crystal; symmetry; system; expt.; method; remark; result
Hf₅BN₄; I4/m; (001) surface; -; the study of adsorption in HSE06+D4 (starting from r2SCAN's structures); -; adsorption energy of H by HSE06+D4 -0.23 eV
Ti₄CdN₃; P6₃/mmc; (101̄0) surface; -; DFT (LDA); -; surface energy 2.14 J/m2
Zr2TiC3; P-3m1; -; -; DFT-r2SCAN; -; energy of formation -0.94 eV/atom
La₄Ge₃Sb; Cmmm; (241) surface; -; DFT-r2SCAN; -; work function 3.09 eV
TaUC₂; R3̄m; -; -; DFT-PBEsol; -; volume 12.5 Å³/atom
AlIn₂P₃; I4̄m2; -; -; DFT-HSE06; -; energy of formation -0.46 eV/atom
Cd₃Rh₂Ti₃; P6̄2m; -; -; DFT-r2SCAN; -; volume 17.2 Å³/atom
NiB₁₂S₁₁O₅₄; P1; -; -; r2SCAN+rVV10; the magnetic order is undecided; "largest atomic moment 0.84 μB; magnetisation 0.03 T; lead of parallel spins over the best other order 0.0 meV per magnetic atom"
ordered GeTe₀.₈₇₅Se₀.₁₂₅; R3m; (112̄0) surface; -; r2SCAN+rVV10; -; surface energy 0.47 J/m2
Ta2Nb; P-3m1; -; -; DFT-r2SCAN; -; "density 13.95 g/cm³; energy above competing phases 0 meV/atom; cohesive energy 7.46 eV/atom; states at Fermi level 1.19 per eV per atom"
In₄CuLi; I4/mcm; (001) surface; -; RPBE; relaxed again to a volume 9% larger than its try's; "adsorption energy of O by RPBE 0.43 eV; adsorption energy of CO by RPBE -0.36 eV; adsorption energy of O less that of CO by RPBE 0.79 eV"
MnSr₃N₃; P6₃/m; (101̄1) surface; -; DFT-r2SCAN; -; work function 2.51 eV
Hf3Co2Zn3; Cmcm; (010) surface; -; DFT-r2SCAN; -; surface energy 1.38 J/m2
V₂TiO₄; Fd3̄m; (310) surface; -; r2SCAN+U; -; ionization energy 3.73 eV
In₂Y₄O; I4/mmm; -; -; r2SCAN, harmonic; -; "lowest optical phonon at Γ (negative if imaginary) by r2SCAN 56 cm⁻¹; highest phonon at Γ without the LO shift by r2SCAN 410 cm⁻¹; lowest phonon among the waves that double the cell (negative if imaginary) by r2SCAN 20 cm⁻¹; most imaginary phonon (negative, or 0 if there is none) by r2SCAN 0 cm⁻¹; top of the phonon spectrum by r2SCAN 450 cm⁻¹; mean phonon frequency by r2SCAN 148 cm⁻¹"
alpha-MoB; -; -; -; DFT-r2SCAN; -; "mean linear thermal expansion at 300 K in the full quasi-harmonic approximation by r2SCAN 5.6 10⁻⁶/K; share of the positive part of the expansion at 300 K that modes with a negative Grüneisen parameter cancel, by r2SCAN 0.00 %"
GeSe₂O₆; P2₁/c; -; density = 4.336 g/cm³ (α, monoclinic, single crystal, X-ray density from lattice parameters); r2SCAN+D4; -; "density 4.35 g/cm³; energy above competing phases -39 meV/atom"
AuIr₁₇Mg₃₆; P4/mmm; -; -; DFT-r2SCAN; -; "shear modulus 53 GPa; Young's modulus 131 GPa"
scheelite HfGeO₄; -; -; -; DFT-r2SCAN; -; "electron mass in the lightest direction 0.68 mₑ; electron mass in the heaviest direction 2.21 mₑ; electrons' distance to the next band at their edge 0.80 eV; electrons' least distance to the next band, among the states near their edge 0.63 eV; distance from the electrons' edge to the other spin's 0.00 eV; hole mass in the lightest direction 2.29 mₑ"
Zn₂GeSiN₄; P2₁; -; -; DFT-r2SCAN; -; volume 10.8 Å³/atom
Zr₂Hf₂N₃; C2/m; -; -; DFT-r2SCAN; -; "elongation of the equilibrium shape 1.03; flatness of the equilibrium shape 1.033; share of the equilibrium shape on its main form of face 64 %; mean surface energy of the equilibrium shape 1.72 J/m²; formation energy of a 5 nm particle -1.491 eV per atom; sphericity of the equilibrium shape 0.83"
ZnTe; P6₄22; P replacing Te (P_Te); -; a hydrogen-like model (on r2SCAN+rVV10's band mass); a hydrogen-like estimate; "defect's acceptor level, above the valence-band top 0.02 eV; defect's deepest level, from the nearer band edge 0.02 eV"
hcp Zn; P63/mmc; no spin; -; r2SCAN+rVV10; -; energy of formation 0.00 eV/atom
CuLiCl₄; P2₁/c; -; -; r2SCAN+rVV10; -; net moment 0.00 μB/atom